First-principles data

## gaseous CuCl(OH), name: chloro(hydroxo)copper
binary-encounter-Bethe (BEB) theory on Hartree-Fock orbitals with an ωB97M-V threshold results
remark: not checked against measurements; Hartree-Fock's electronic state may differ from DFT's
peak electron-impact total ionization cross section (TICS): 7.89 Å²
electron energy E_max at peak ionization cross section: 83 eV

## (2×1)-reconstructed Si(100) surface with one H per dimer atom, to which 0.8 HF per nm² are then added, recoil ejection of F from the surface, kick along the outward normal to the F atom, which has 1 F-Si bond to the surface and is outermost, 1.18 nm² cell at 0 K, one trajectory after a recoil of 7.33 eV
r2SCAN molecular dynamics results
local magnetic moment in the atomic spheres of the F at 6.47 fs: 0.00 μ_B
local magnetic moment in the atomic spheres of the F at 13.98 fs: 0.00 μ_B
local magnetic moment in the atomic spheres of the F at 22.8 fs: 0.00 μ_B
local magnetic moment in the atomic spheres of the F at 33.3 fs: 0.39 μ_B
local magnetic moment in the atomic spheres of the F at 45.3 fs: 0.47 μ_B
local magnetic moment in the atomic spheres of the F at 60.3 fs: 0.50 μ_B

## diamond-cubic Ge [Fd-3m], Te on Ge's site, charge +2, no free-carrier scattering, 1e20 defects/cm³
PBEsol (partly with r2SCAN force constants) + T-matrix and Boltzmann transport results
remark: the same calculation in r2SCAN missed its lab check on dopants that give free carriers; from a small supercell, whose images affect the defect strongly; the host's gap nearly or wholly closes in this functional
phonon thermal conductivity degradation (T = 300 K): 26 %
defect-induced thermal resistivity at 300 K: 6.9 m K/kW

## cleavage of the Ru(CO)4–F bond in gas-phase RuF(CO)4
PBE0-D3(BJ)//ωB97X-D3(BJ) results
remark: not checked against measurements
D_0: 3.39 eV

## single W atom on free-standing monolayer 1H-MoS2 with one S of the top layer substituted by O, where it lands from above
r2SCAN+rVV10 results
remark: the atom pulls one of the sheet's from its place
net atomic charge of W from Bader analysis: 1.14 e
site-projected moment of W (Hirshfeld scheme): 2.21 μ_B
total magnetisation: 4 μ_B
closest W–O distance: 2.02 Å
closest W–S distance: 2.23 Å
closest W–Mo distance: 2.62 Å

## polar Pca2₁ ZrO2 containing Sr on 3.12% of cation sites together with compensating O-site vacancies on 1.56% of O sites, clamped to the polar phase's (111) plane at +2% biaxial strain, in its own lowest orientation, one quasi-random Zr31SrO63 cell
r2SCAN+rVV10 results
remark: not checked against measurements
energy relative to the polar orthorhombic Pca2_1 film: 0.0 meV per formula unit

## amorphous In-Ga oxide (In:Ga = 1:2), Ga atom (neighbours O at 1.87, 1.89 and 1.90 Å; H at 1.55 Å; nearest metal In at 3.02 Å; 1.55 Å from the defect) at interstitial H (charge -1; as H on metal; nearest metals Ga at 1.5 Å, In at 3.0 Å, In at 3.0 Å, Ga at 3.1 Å and Ga at 3.2 Å)
r²SCAN results
remark: not checked against measurements; a learned potential made the glass; usually not the lowest form at this charge; without the cell's charged background, about 0.2 eV higher per unit of positive charge; with the core hole its sign may differ
Ga 1s XPS binding energy shift (initial-state approximation) referenced to the mean of all Ga sites in the defect-free film: 0.17 eV
ΔE_B(Ga 1s, initial state) with respect to the same site in the defect-free cell: -0.19 eV

## dissociative ionization of gaseous AsN by electron impact to form As⁺ + N + 2 e⁻, parent molecule: arsenic mononitride
r2SCAN-D4//ωB97X-D3(BJ) results
remark: an atom's spin-orbit lowering may be too small
E_th (thermochemical, 0 K): 14.58 eV

## wurtzite AlN with 25% Zn and 12.5% Ta on the cation sublattice, stress-free, one quasi-random Al30Zn12Ta6N48 cell
LDA results
remark: the same calculation in r2SCAN+rVV10 missed its lab check
high-frequency dielectric constant perpendicular to the c axis: 5.63
ion-clamped dielectric constant parallel to c: 6.15

## bare (0001) face of ruthenium, reaction HfCp(NMe2)3 → C11H22HfN3* + H* (by C-H scission; HfCp(NMe2)3 = (cyclopentadienyl)tris(dimethylamido)hafnium) at a full inhibitor layer of thiophene (bound by thiophene → C4H4S*; 2.5 per nm²), less one molecule per cell,, 1.57 nm² cell
r2SCAN+rVV10 results
remark: not checked against measurements
E_TS relative to the separated reactants: -0.90 eV
surface reaction barrier starting from the adsorbed state: 0.36 eV
transition-state destabilization by the inhibitor (positive if raised), inhibited minus uninhibited surface at their respective best sites: 2.16 eV
ΔE_rxn (separated reactants → adsorbed products): -1.16 eV

## bare silicon (001) wafer surface, 2×1 reconstructed, reaction SiH2Cl2(g) → SiHCl2* + H* (dissociative adsorption; SiHCl2 goes to the As atom and H to the Si atom) at the two atoms of one dimer (bare Si and bare As), 2.36 nm² cell
transition-state theory on r2SCAN+rVV10 results
remark: this method missed its lab check on barriers
lg(k/s⁻¹), adsorbed state → TS, at 800 °C: 8.4
lg(k/s⁻¹), adsorbed state → TS, at 1000 °C: 8.9

## the gas-phase reaction Cu2I2 → 2 CuI
r2SCAN+rVV10//PBE0-D3(BJ) results
remark: not checked against measurements
dissociation enthalpy (T = 298 K): 250.9 kJ/mol